Computed values

N-doped 3C-SiC (F-43m) with 6.25% of the C sites substituted (3.0×10²¹ cm⁻³), periodic array of neutral dopants, at the undoped r2SCAN lattice, no spin-orbit coupling; LAK on r2SCAN geometries (remark: not checked against measurements); number of delocalised electrons contributed per dopant 1